Computed values

Q: What does transition-state theory on r2SCAN+rVV10 give for the reaction N-H* + WCl5 → N-WCl4* + HCl at a full inhibitor layer of acetylacetone (enol) (bound by Hacac + NH2* → C5H7O2* + NH3; 3.4 per nm²) on amorphous Si3N4 surface with 4.3 NH2 nm⁻² and 4.3 NH nm⁻² (1.16 nm² periodic slab, gas held at 10 Pa) (remark: not checked against measurements; a structure isn't fully relaxed; from a constrained structure, not a true saddle; its edge-sharing tetrahedra may be unusually reactive; one patch of a glass that a learned potential made; other bonds change too; the slab has a lower form; with estimated vibrations)?
A: The log10 of the pre-exponential factor for the reaction from the adsorbed state in s⁻¹ at 400 °C is 13.2 and the log10 of the rate constant from the adsorbed state in s⁻¹ at 400 °C is -21.1.

Q: What does transition-state theory on r2SCAN+rVV10 give for the reaction SiMe2(C2H4CF3)(NMe2) → SiC6H13NF3* + CH3* (SiMe2(C2H4CF3)(NMe2) = (dimethylamino)dimethyl(3,3,3-trifluoropropyl)silane) on clean (110) facet of W (1.13 nm² periodic slab, gas held at 10 Pa) (remark: this method missed its lab check on sticking probabilities; with estimated vibrations)?
A: The log10 of the pre-exponential factor for the reaction from the adsorbed state in s⁻¹ at 250 °C is 12.3 and the log10 of the rate constant from the adsorbed state in s⁻¹ at 250 °C is 5.2.

Task: estimate the transition-state theory on r2SCAN+rVV10 result for the reaction ZnEt2 → C4H9Zn* + H* (by C-H scission; ZnEt2 = diethylzinc) at a full inhibitor layer of aniline (bound by aniline → C6H6N* + ½ H2; 2.6 per nm²) on clean (110) facet of Mo (1.54 nm² periodic slab, gas held at 10 Pa) (remark: not checked against measurements; the inhibitors move aside, over an unknown barrier; with estimated vibrations).
Answer: log10 of the pre-exponential factor for the reaction from the adsorbed state in s⁻¹ at 250 °C 13.2 and log10 of the rate constant from the adsorbed state in s⁻¹ at 250 °C -3.2

Q: What does transition-state theory on r2SCAN+rVV10 give for the reaction O-H* + HfCpCl3 → O-HfCl3* + CpH (HfCpCl3 = trichloro(cyclopentadienyl)hafnium) on amorphous TiO2 with 4.1 OH per nm² (1.46 nm² cell, gas at 10 Pa) (remark: this method missed its lab check on sticking probabilities; one patch of a glass that a learned potential made; with estimated vibrations)?
A: The log10 of the pre-exponential factor for the reaction from the adsorbed state in s⁻¹ at 250 °C is 12.5 and the log10 of the rate constant from the adsorbed state in s⁻¹ at 250 °C is 1.8.

Task: estimate the transition-state theory on r2SCAN+rVV10 result for the reaction Mo(PhEt)2 → Mo(PhEt)* + PhEt (Mo(PhEt)2 = bis(ethylbenzene)molybdenum) on SiOCH, modeled as methylated amorphous SiO2 with 2.8 Si-CH3 and 1.4 OH per nm² (1.45 nm² periodic slab, gas held at 10 Pa) (remark: this method missed its lab check on sticking probabilities; a higher saddle may lie on the way; a lower path may exist; an approximate top, which may be no true saddle; one patch of a glass that a learned potential made; the saddle covers only part of the step; the saddle may be that of another motion; the slab may have a lower form; with estimated vibrations).
Answer: log10 of the pre-exponential factor for the reaction from the adsorbed state in s⁻¹ at 250 °C 13.3 and log10 of the rate constant from the adsorbed state in s⁻¹ at 250 °C -9.4

Task: estimate the transition-state theory on r2SCAN+rVV10 result for the reaction MoO2Cl2 → MoO2Cl* + Cl* at a full inhibitor layer of butylphosphonic acid (bound by BuPO3H2 + OH* → PC4H10O3* + H2O; 3.3 per nm²) on a-HfO2 with an OH site density of 6.7 sites/nm² (1.19 nm² periodic slab, gas held at 10 Pa) (remark: not checked against measurements; an unconfirmed saddle; one patch of a glass that a learned potential made; with estimated vibrations).
Answer: log10 of the pre-exponential factor for the reaction from the adsorbed state in s⁻¹ at 400 °C 13.1 and log10 of the rate constant from the adsorbed state in s⁻¹ at 400 °C 7.9

Task: estimate the transition-state theory on r2SCAN+rVV10 result for the reaction Hf(NMe2)4 → Hf(NMe2)3* + NMe2* (Hf(NMe2)4 = tetrakis(dimethylamido)hafnium) at a full inhibitor layer of butanethiol (bound by BuSH → C4H9S* + ½ H2; 6.1 per nm²) on clean (111) facet of Cu (1.48 nm² periodic slab, gas held at 10 Pa) (remark: not checked against measurements; a surface atom is drawn up, over an unknown barrier; from a constrained structure, not a true saddle; its electronic state is in doubt; with estimated vibrations).
Answer: log10 of the pre-exponential factor for the reaction from the adsorbed state in s⁻¹ at 250 °C 9.9 and log10 of the rate constant from the adsorbed state in s⁻¹ at 250 °C -30.9

Q: What does transition-state theory on r2SCAN+rVV10 give for the reaction HBpin → C6H12BO2* + H* (by C-H scission, on the surface's metal atoms; HBpin = pinacolborane) on bare TiN(100) (1.16 nm² cell, gas at 10 Pa) (remark: this method missed its lab check on sticking probabilities; with estimated vibrations)?
A: The log10 of the pre-exponential factor for the reaction from the adsorbed state in s⁻¹ at 250 °C is 12.2 and the log10 of the rate constant from the adsorbed state in s⁻¹ at 250 °C is -6.6.

Task: estimate the transition-state theory on r2SCAN+rVV10 result for the reaction [C4H11O3P]* + Ru(tmm)(CO)3 → [C4H11O3P]Ru(tmm)(CO)2* + CO (Ru(tmm)(CO)3 = tricarbonyl(trimethylenemethane)ruthenium) at a full inhibitor layer of butylphosphonic acid (bound by BuPO3H2 → PC4H10O3* + ½ H2; 5.7 per nm²) on clean (0001) facet of Ru (1.57 nm² periodic slab, gas held at 10 Pa) (remark: not checked against measurements; from a constrained structure, not a true saddle; the reference layer relaxed to a lower form; with estimated vibrations).
Answer: log10 of the pre-exponential factor for the reaction from the adsorbed state in s⁻¹ at 250 °C 12.5 and log10 of the rate constant from the adsorbed state in s⁻¹ at 250 °C -50.8

Task: estimate the transition-state theory on r2SCAN+rVV10 result for the reaction [C11H19O2]* + MoO2Cl2 → Cl* + [C11H19O2]MoO2Cl* at a full inhibitor layer of 2,2,6,6-tetramethyl-3,5-heptanedione (enol) (bound by Hthd + OH* → C11H19O2* + H2O; 1.8 per nm²), less one molecule per cell, on amorphous Al2O3 with 7.2 OH per nm² (1.11 nm² cell, gas at 10 Pa) (remark: not checked against measurements; one patch of a glass that a learned potential made; the slab has a lower form; with estimated vibrations).
Answer: log10 of the pre-exponential factor for the reaction from the adsorbed state in s⁻¹ at 400 °C 13.2 and log10 of the rate constant from the adsorbed state in s⁻¹ at 400 °C 1.9

Q: What does transition-state theory on r2SCAN+rVV10 give for the reaction [C6H5N]H* + CoCp2 → [C6H5N]Co(C5H5)* + CpH (CoCp2 = bis(cyclopentadienyl)cobalt) at a full inhibitor layer of aniline (bound by aniline → C6H6N* + ½ H2; 2.0 per nm²), less one molecule per cell, on clean (0001) facet of Co (1.47 nm² periodic slab, gas held at 10 Pa) (remark: not checked against measurements; a structure isn't fully relaxed; from a constrained structure, not a true saddle; with estimated vibrations)?
A: The log10 of the pre-exponential factor for the reaction from the adsorbed state in s⁻¹ at 250 °C is 11.2 and the log10 of the rate constant from the adsorbed state in s⁻¹ at 250 °C is -16.6.

Q: What does transition-state theory on r2SCAN+rVV10 give for the reaction pyridine → C5H4N* + H* (by C-H scission) on native oxide of tungsten, modeled as amorphous WO3 with 4.1 OH per nm² (1.46 nm² periodic slab, gas held at 10 Pa) (remark: this method missed its lab check on sticking probabilities; a lower path may exist; one patch of a glass that a learned potential made; with estimated vibrations)?
A: The log10 of the pre-exponential factor for the reaction from the adsorbed state in s⁻¹ at 250 °C is 13.8 and the log10 of the rate constant from the adsorbed state in s⁻¹ at 250 °C is -12.5.

Q: What does transition-state theory on r2SCAN+rVV10 give for the reaction O-[C4H12NSi]* + MoO2Cl2 → O-MoOCl2(O[C4H12NSi])* at a full inhibitor layer of bis(dimethylamino)dimethylsilane (bound by SiMe2(NMe2)2 + H* → SiC4H12N* + C2H7N; 2.3 per nm²), less one molecule per cell, on hydroxylated m-ZrO2(-111) slab carrying 4.5 bridging OH per nm² (1.33 nm² periodic slab, gas held at 10 Pa) (remark: not checked against measurements; with estimated vibrations)?
A: The log10 of the pre-exponential factor for the reaction from the adsorbed state in s⁻¹ at 400 °C is 13.2 and the log10 of the rate constant from the adsorbed state in s⁻¹ at 400 °C is -11.4.